r²SCAN+rVV10 predicts that the (01-18) surface of InTe (R3m) (remark: may be polar) has an E_surf of 0.44 J/m². r²SCAN+rVV10 gives a (110)-oriented Sb2Br5Cl surface (P1) an E_surf of 0.11 J/m². r2SCAN gives a (021)-oriented Os2Ga5Al surface (Cmm2) (remark: may be polar) an E_surf of 1.53 J/m². r2SCAN gives a (10-12)-oriented TmGeO surface (P-3m1) an E_surf of 1.01 J/m².